* LiMgOF [#129], (001)-oriented surface: r²SCAN valence band maximum below the vacuum level 5.36 eV
* C16H17O2N [P21], (011) surface: r²SCAN+D4 surface formation energy 0.10 J/m^2
* Cu2SiTe3 [#119], (001)-oriented surface, slab: large: learned potential, on a structure that it relaxed and DFT didn't hydrogen adsorption energy predicted by a machine-learning interatomic potential on a structure optimised by the potential rather than by DFT -0.59 eV, sulfur adsorption energy predicted by a machine-learning interatomic potential on a structure optimised by the potential rather than by DFT -0.65 eV, ΔΔE_ads(H − S) with both relaxation and energies from a machine-learning interatomic potential and no DFT relaxation 0.06 eV
* Na7O3(OH) [#160]: HSE computed E_g 3.07 eV
* LiGaTe2 [#115], (112)-oriented surface: band alignment (HSE06, as a correction to r²SCAN+rVV10) (remark: about 0.9 eV less on a face of like energy) lesser of the H₂ and O₂ evolution margins in neutral water at the lowest-energy facet with the HSE06 hybrid functional -0.24 eV
* spinel Ni2GeO4: a learned potential, on slabs that it relaxed and DFT didn't ⟨γ⟩_Wulff (MLIP-relaxed slabs, not DFT-relaxed) 1.97 J/m^2, relative area of the predominant {hkl} family on the equilibrium crystal shape (ECS), from MLIP-optimized slabs without DFT reoptimization 39 %, flatness of the Wulff construction from slabs optimized with a machine-learned interatomic potential and not with DFT 1, equilibrium crystal shape (ECS) elongation from MLFF-relaxed slabs without DFT relaxation 1, equilibrium morphology sphericity (slabs optimised by ML potential, not by DFT) 0.95
* NaLiO [#62], (102)-oriented surface: r²SCAN surface formation energy 0.75 J/m^2
* Pb8Zr7TcO23F [P1]: r²SCAN (remark: with spin-orbit coupling) formation energy with respect to competing phases 78 meV atom⁻¹
* Ti2SnO6 [P-31m]: HSEsol mean atomic volume 10.4 Å³/atom
* NaAlSi2N4 [Pc]: r²SCAN+rVV10 bulk modulus K 197 GPa
* La3AsSe3 [R3c], (01-12) surface: r²SCAN surface formation energy 0.76 J/m^2
* Ni8PdPt3Ir4O32 [#3], (10-1)-oriented surface: r²SCAN surface formation energy 1.52 J/m^2
* SnGeClF3 [Aem2]: r²SCAN+rVV10 density ρ 4.17 g/cm^3, formation energy with respect to competing phases 47 meV atom⁻¹, cohesive energy (E_coh) 3.93 eV/atom
* LiGdGeSiN4 [I-4]: HSE ΔH_f -0.96 eV/atom
* Ge4As2Te [#166]: r²SCAN+D4 ΔH_f 0.13 eV/atom
* Li2HfN2 [P63/mmc]: r²SCAN ΔH_f -1.17 eV/atom